HISS+SOC gives ZnInNO (Pmc21) a calculated smallest direct gap of 1.875 eV. LDA gives S(Te)^× (site 3 of 3) in triclinic Pb6STe5 (P-1) (calculated in a cell of 24 atoms) a calculated widest gap near the Fermi level of 0.732 eV and a calculated gap between filled and empty levels of 0.732 eV.